Computed values

compound; symmetry; system; theory; remark; result
the reaction Si(CH3)(CHCH2)* → SiCH3* + CH2CH* on Al/Cu-terminated θ-CuAl2(101); -; -; harmonic transition-state theory on RPBE//rev-vdW-DF2; the surface itself rearranges; "log10 of the forward rate constant in s⁻¹ (200 °C) 7.5; log10 of the forward rate constant in s⁻¹ (300 °C) 8.6; log10 of the forward rate constant in s⁻¹ (400 °C) 9.3; log10 of the backward rate constant in s⁻¹ (300 °C, per site at unit coverages) 4.7"
monoclinic HfO2; P21/c; Tc on Hf's site, charge -1, spin 1, about C1 symmetry, nucleus: O with 3 Hf at 2.08 to 2.13 Å, 2.66 Å from the atom with the most spin; r2SCAN on HSE06 geometries; in a test radical the isotropic part was over 25% off the all-electron value; "isotropic ¹⁷O hyperfine coupling a -16.1 MHz; axial ¹⁷O hyperfine coupling b (A∥ = a + 2b) -3.21 MHz"